DFT results

## Ga6Al2P3As5 (Pm), neutral arsenic-on-aluminum antisite defect (site 2 of 2), 32-atom supercell, elemental reference states
PBEsol results
ΔEf: 2.35 eV

## Hf3S2SeTe3 (R3)
PET-MAD-S 1.6 (machine-learned potential) results
remark: doubtful: it includes the strain energy of another functional's geometry
ΔEf: -1.35 eV atom⁻¹

## Zn4Se3Te (I-42m)
r2SCAN results
stiffness matrix element C33: 85.87 GPa
stiffness matrix element C44: 40.18 GPa
Voigt-Reuss-Hill Poisson ratio ν_VRH: 0.294
isotropic aggregate VP: 4.303 km s⁻¹
transverse wave speed cT in a polycrystalline solid: 2.324 km s⁻¹
ΘD (elastic): 268.1 K

## Sr2Cu2Zn (100) (Immm), film 8.5 angstroms in thickness
PBEsol results
workfunction: 2.71 eV

## MgPb2Sn2Se5 (Imm2), neutral selenium-on-lead antisite defect (site 2 of 2), 30-atom supercell, elemental reference states
rVV10 results
remark: doubtful: it includes the strain energy of another functional's geometry
ΔEf: 2.30 eV

## Ta5Ti3C8 (C222), neutral vacancy on the titanium sublattice (site 2 of 2), 32-atom supercell, elemental reference states
PBEsol results
ΔEf: 6.33 eV

## MgZrGa2 (P4/mmm), neutral Ga vacancy, 32-atom cell, from the pure elements
HSE06 results
remark: doubtful: it includes the strain energy of another functional's geometry
ΔEf: 1.63 eV

## KNa2Ag3P2 (R-3m), neutral H interstitial, 32-atom cell, from the pure elements
PBEsol results
ΔEf: 0.73 eV

## Mg6Pt5Au (P2/m), neutral nitrogen interstitial, 24-atom supercell, elemental reference states
MACE-MPA-0 (machine-learned potential) results
ΔEf: 1.39 eV

## SnGeSSe3 (Cm)
r2SCAN+D3(BJ) results
theoretical bandgap energy: 0.36 eV

## Pt4Ni3Sn (100) (I4/mmm), film 5.8 angstroms in thickness
HSE06 results
remark: doubtful
workfunction: 4.67 eV

## Zr3Ti3GaSb2 (P-62m)
MS0 results
density of states within about 0.4 eV of the Fermi energy: 0.528 states/eV per atom